When aqueous-phase Si(OH)$_{3}$-OAl(OH)$_{2}$(H$_{2}$O) (initial state, bond at the dash not yet attacked) is calculated with B3LYP-D4/C-PCM, the Si-O distance (bond to the leaving group) is 1.600 Å.

When the second transition state in the aqueous cleavage of the Si-O bond of Si(CH3)(OH)2-OSi(OH)3 (a cluster model of a low-k organosilicate) by acid hydrolysis with H3O⁺ (3 further explicit waters, etchant at 1 mol/L, associative path; at this point: Si-O breaks and H transfer) is calculated with B3LYP-D4/C-PCM, the Si-O distance (bond to the leaving group) is 2.201 Å and the magnitude of the imaginary frequency is 62 cm-1.

We ran B3LYP-D4/C-PCM on the first transition state in the aqueous cleavage of the Si-O bond of Si(NHSiH3)(OSiH3)(OH)-OSiH3 (a cluster model of silicon oxynitride) by acid hydrolysis with H3O⁺ (3 further explicit waters, etchant at 1 mol/L, associative path; at this point: Si-O forms) and found that its Si-O distance (bond to the leaving group) is 1.614 Å, its magnitude of the imaginary frequency is 101 cm-1, its Si-O distance (forming bond) is 2.319 Å and its angle between the forming bond and the bond to the leaving group is 83 degrees.

We ran B3LYP-D4/C-PCM on the fourth intermediate in the aqueous cleavage of the Si-O bond of Si(OH)3-OB(OH)3⁻ (a cluster model of borosilicate glass) by HF with H3O⁺ (3 further explicit waters, etchant at 1 mol/L, its parts already together, associative path; at this point: adduct) and found that its Si-O distance (bond to the leaving group) is 1.918 Å, its Si-F distance (new bond) is 1.703 Å and its angle between the new bond and the bond to the leaving group is 177 degrees.

When the INT2 structure on the aqueous-phase pathway for Si–O scission of Si(OH)F$_{2}$-OSiH$_{3}$ (a molecular model of SiO$_{2}$) by the HF$_{2}$⁻ anion (6 further explicit waters, etchant at 1 mol/L, associative path; at this point: adduct) is calculated with B3LYP-D4/C-PCM, the Si-O distance (bond to the leaving group) is 1.799 Å.

We ran B3LYP-D4/C-PCM on the third intermediate in the aqueous cleavage of the Si-O bond of SiF3-OSiH3 (a cluster model of SiO2) by HF (3 further explicit waters, etchant at 1 mol/L, associative path; at this point: adduct) and found that its Si-O distance (bond to the leaving group) is 1.896 Å.

When the fifth transition state in the aqueous cleavage of the Si-O bond of Si(OH)F2-OSiH3 (a cluster model of SiO2) by H2F3⁻ (3 further explicit waters, etchant at 1 mol/L, associative path; at this point: Si-O breaks and H transfer) is calculated with B3LYP-D4/C-PCM, the Si-O distance (bond to the leaving group) is 2.811 Å and the magnitude of the imaginary frequency is 53 cm-1.

When the intermediate in the aqueous cleavage of the Si-O bond of Si(OSiH3)(OH)F-OSiH3 (a cluster model of SiO2) by OH⁻ (3 further explicit waters, etchant at 1 mol/L, associative path; at this point: adduct) is calculated with B3LYP-D4/C-PCM, the Si-O distance (bond to the leaving group) is 1.675 Å.

When the second transition state in the aqueous cleavage of the Si-O bond of Si(OSiH3)3-OH (a cluster model of SiO2) by F⁻ with NH4⁺ (3 further explicit waters, etchant at 1 mol/L, its parts already together, associative path; at this point: H transfer) is calculated with B3LYP-D4/C-PCM (remark: a structure keeps a stray imaginary mode), the Si-O distance (bond to the leaving group) is 1.804 Å and the magnitude of the imaginary frequency is 454 cm-1.

When the third transition state in the aqueous cleavage of the Si-O bond of Si(NHSiH3)2(OH)-OSiH3 (a cluster model of silicon oxynitride) by acid hydrolysis with H3O⁺ (3 further explicit waters, etchant at 1 mol/L, associative path; at this point: Si-O forms) is calculated with B3LYP-D4/C-PCM, the Si-O distance (bond to the leaving group) is 1.659 Å, the magnitude of the imaginary frequency is 70 cm-1, the Si-O distance (forming bond) is 2.453 Å and the angle between the forming bond and the bond to the leaving group is 177 degrees.

We ran B3LYP-D4/C-PCM on the first transition state in the aqueous cleavage of the Si-O bond of Si(OH)3-OSiH3 (a cluster model of SiO2) by HF with acetic acid (3 further explicit waters, etchant at 1 mol/L, its parts already together, associative path; at this point: Si-F forms) and found that its Si-O distance (bond to the leaving group) is 1.655 Å, its magnitude of the imaginary frequency is 162 cm-1, its Si-F distance (forming bond) is 2.237 Å and its angle between the forming bond and the bond to the leaving group is 178 degrees.

When the first intermediate in the aqueous cleavage of the Si-O bond of SiF3-OSi(OH)2F (a cluster model of SiO2) by F⁻ (3 further explicit waters, etchant at 1 mol/L, associative path; at this point: adduct) is calculated with B3LYP-D4/C-PCM, the Si-O distance (bond to the leaving group) is 1.644 Å.

When the gas-phase reaction Si(CH3)3(OCH3) + C6H5OH → Si(CH3)3(OC6H5) + CH3OH (second reactant: a molecular model of a phenolic hydroxyl; surface modeled: an oxidised carbon mask, or a resist) is calculated with ωB97X-D3(BJ), the Si-O distance (new bond in the first product) is 1.67 Å, the Si-O Mayer bond order (new bond in the first product) is 1.07, the Hirshfeld charge on the Si in the first product is 0.44 e, the H-O distance (new bond in the second product) is 0.96 Å and the H-O Mayer bond order (new bond in the second product) is 0.98.

When the second intermediate in the aqueous cleavage of the Si-O bond of Si(OH)2F-OSiH3 (a cluster model of SiO2) by H3PO4 with H3O⁺ (3 further explicit waters, etchant at 1 mol/L, its parts already together, associative path; at this point: adduct) is calculated with B3LYP-D4/C-PCM, the Si-O distance (bond to the leaving group) is 1.755 Å.

We ran B3LYP-D4/C-PCM on the first transition state in the aqueous cleavage of the Si-O bond of Si(OH)3-OH by water (helped by H3PO4) (3 further explicit waters, etchant at 1 mol/L, associative path; at this point: Si-O forms and 2 H transfers) and found that its Si-O distance (bond to the leaving group) is 1.779 Å, its magnitude of the imaginary frequency is 536 cm-1, its Si-O distance (forming bond) is 1.960 Å and its angle between the forming bond and the bond to the leaving group is 175 degrees.

We ran B3LYP-D4/C-PCM on the third transition state in the aqueous cleavage of the Si-O bond of SiF3-OSO2OH (a cluster model of SiO2 in sulfuric acid) by HF2⁻ (3 further explicit waters, etchant at 1 mol/L, associative path; at this point: Si-O breaks and 2 H transfers) and found that its Si-O distance (bond to the leaving group) is 2.993 Å and its magnitude of the imaginary frequency is 50 cm-1.

We ran B3LYP-D4/C-PCM on the third transition state in the aqueous cleavage of the Si-O bond of Si(OSiH3)F2-OSiH3 (a cluster model of SiO2) by HF with H3PO4 (3 further explicit waters, etchant at 1 mol/L, its parts already together, associative path; at this point: Si-O breaks) and found that its Si-O distance (bond to the leaving group) is 2.198 Å and its magnitude of the imaginary frequency is 180 cm-1.

We ran B3LYP-D4/C-PCM on the intermediate in the aqueous cleavage of the Si-O bond of Si(OSiH3)2(OH)-OSiH3 (a cluster model of SiO2) by OH⁻ with N(CH3)4⁺ (3 further explicit waters, etchant at 1 mol/L, its parts already together, associative path; at this point: adduct) and found that its Si-O distance (bond to the leaving group) is 1.681 Å.

We ran B3LYP-D4/C-PCM on the first transition state in the aqueous cleavage of the Si-O bond of Si(NH2)3-OSiH3 (a cluster model of silicon oxynitride) by HF (3 further explicit waters, etchant at 1 mol/L, associative path; at this point: Si-O forms and H transfer) and found that its Si-O distance (bond to the leaving group) is 1.671 Å, its magnitude of the imaginary frequency is 88 cm-1, its Si-O distance (forming bond) is 2.221 Å and its angle between the forming bond and the bond to the leaving group is 174 degrees.

We ran ωB97X-D3(BJ) on the reactant complex (RC) for Si(OCH$_{3}$)$_{3}$(CH$_{2}$CH$_{2}$CH$_{3}$) + C$_{6}$H$_{5}$OH → Si(OCH$_{3}$)$_{2}$(OC$_{6}$H$_{5}$)(CH$_{2}$CH$_{2}$CH$_{3}$) + CH$_{3}$OH in the gas phase (singlet; second reactant: a molecular model of a phenolic hydroxyl; surface modeled: an oxidised carbon mask, or a resist) and found that its Si-O distance (bond that the reaction breaks) is 1.66 Å, its Si-O Mayer bond order (bond that the reaction breaks) is 1.06, its H-O distance (bond that the reaction breaks) is 0.98 Å, its H-O Mayer bond order (bond that the reaction breaks) is 0.93, its Si-O distance (bond that the reaction forms) is 3.58 Å and its Si-O Mayer bond order (bond that the reaction forms) is 0.03.

When the third transition state for Si–O bond cleavage in Si(OSiH$_{3}$)$_{2}$(OH)-OH (SiO$_{2}$ cluster model) by H$_{3}$PO$_{4}$ in water (3 further explicit waters, etchant at 1 mol/L, associative path; at this point: Si-O breaks) is calculated with B3LYP-D4/C-PCM, the Si-O distance (bond to the leaving group) is 2.344 Å and the magnitude of the imaginary frequency is 104 cm-1.

We ran B3LYP-D4/C-PCM on the first transition state in the aqueous cleavage of the Si-O bond of Si(CH3)3-OH (a cluster model of a low-k organosilicate) by F⁻ (3 further explicit waters, etchant at 1 mol/L, associative path; at this point: Si-F forms) and found that its Si-O distance (bond to the leaving group) is 1.771 Å, its magnitude of the imaginary frequency is 116 cm-1, its Si-F distance (forming bond) is 2.398 Å and its angle between the forming bond and the bond to the leaving group is 175 degrees.

We ran B3LYP-D4/C-PCM on the first transition state in the aqueous cleavage of the Si-O bond of Si(OSiH3)2Cl-OSiH3 (a cluster model of SiO2) by water (3 further explicit waters, in pure water, associative path; at this point: Si-O forms) and found that its Si-O distance (bond to the leaving group) is 1.629 Å, its magnitude of the imaginary frequency is 134 cm-1, its Si-O distance (forming bond) is 2.331 Å and its angle between the forming bond and the bond to the leaving group is 81 degrees.

When the second intermediate in the aqueous cleavage of the Si-O bond of Si(OH)2-O in the ring Si(OH)2O(Si(OH)2O) (a cluster model of strained SiO2) by H3PO4 (3 further explicit waters, etchant at 1 mol/L, associative path; at this point: adduct) is calculated with B3LYP-D4/C-PCM, the Si-O distance (bond to the leaving group) is 1.828 Å.